First-principles data

At the r²SCAN+rVV10 level, a C atom (in a molecule with no bond to the surface; bonded to 3 H and C; one of 2 alike) of intact adsorbed 3-hexyne on non-crystalline SiO2 carrying 4.1 OH per nm² of surface (coverage 0.69 per nm²) (remark: one small patch, and a learned potential made the glass; the surface is metastable, as it has a lower form) shows a length of the C–H bond of 1.09 Å, a r(C-C) of 1.53 Å and a z coordinate relative to the highest non-hydrogen atom of the slab without adsorbate of -0.7 Å.